Computed values

SrPdS2O [Cmcm] / HISS+SOC (remark: doubtful: it relaxed to a cell whose proportions differ from the given one's by over 8%) / theoretical band gap: 0.93 eV
monoclinic Ba2Pd2SeS3 [No. 5] / PBEsol / volume per atom: 25.4 Å3/atom
monoclinic Ga5AlP2Sb4 [No. 5] / PBEsol / volume per atom: 25.4 Å3/atom
C10H12N2O8S2 [P-1] / HSE06+D3(BJ) / theoretical smallest direct gap: 5.132 eV
AlB2-type TaB2 [P6/mmm], +3% biaxial strain in the (10-10) plane, other dimensions held / MACE-MPA-0 (machine-learned potential) / strain-induced change in total energy: 28.11 meV/atom / ⟨σ_∥⟩ (tension positive): 15.40 GPa
trigonal CsInBiH [No. 156], biaxially strained by +2% in the (0001) plane / r²SCAN+rVV10 / strain-induced change in total energy: 4.326 meV/atom / ⟨σ_∥⟩ (tension positive): 1.055 GPa
Co4In3Ni3 [P3m1] / PBEsol / average DOS within approximately ±0.2 eV of the Fermi level: 1.147 states/eV per atom / degree of spin polarisation around E_F: -65.24 % / highest spin magnetic moment among all atomic sites: 1.825 μB
trigonal MgCd3SeTe3 [No. 156] / r2SCAN / direction-averaged hole mass m_h (harmonic mean): 0.314 m_e / median optical transition energy: 4.928 eV